Calculated properties

compound  space group  functional  remark  formation energy [eV/atom]  experiment
orthorhombic MgZn₃S₂Se₂  Amm2, #38  r2SCAN meta-GGA  -  -1.06  -
tetragonal Ta-W compound TaW₃  P4/mmm, #123  DFT-LDA  -  -0.09  -
cubic Ba₂ScAsO₆  Fm-3m, #225  vdW-DF2  -  -2.88  -
orthorhombic Ru-Ir-Zn-Pd compound RuIr₂Zn₆Pd₃  Cmmm, #65  PET-MAD-S 1.6 (machine-learned potential)  -  -0.38  -
trigonal iridium nickel silicide Ir₂NiSi₆  P-3m1, #164  mBEEF  -  -0.41  -
tetragonal Ba-Ga compound Ba₂Ga  I4/mmm, #139  vdW-DF2  -  -0.33  -
ZrRuRhGa  F-43m  r2SCAN meta-GGA  -  -0.84  -
wurtzite boron nitride  -  RPA@r²SCAN  -  -1.29  formation enthalpy = -262 kJ/mol, or -1.36 eV/atom (w-BN (wurtzitic), 298 K, derived from measured w-BN to h-BN transformation enthalpy, differential scanning calorimetry)
AgGa4AlTe8  P-42m  SevenNet-l3i5+D3(BJ) (machine-learned potential)  -  -0.29  -
Ag2PbBr4  C2/m  rev-vdW-DF2  doubtful: it includes the strain energy of another functional's geometry  -0.73  -
TiNiSi2  P4/nmm  r²SCAN-L  -  -0.51  -
tetragonal neodymium ruthenium silicide NdRuSi₃  I4mm, #107  SevenNet-0 (machine-learned potential)  -  -0.72  -
AuIn5  P4/mmm  PET-OMat-S (machine-learned potential)  -  -0.05  -
monoclinic hafnium tantalum niobium carbide Hf₄TaNbC₆  C2/m, #12  PET-OMat-S (machine-learned potential)  -  -0.90  -
orthorhombic V-Mo compound VMo  Imma, #74  optB88-vdW  doubtful: it includes the strain energy of another functional's geometry  -0.13  -
cubic lanthanum gallium germanide La₂GaGe  Fm-3m, #225  mBEEF  -  -0.62  -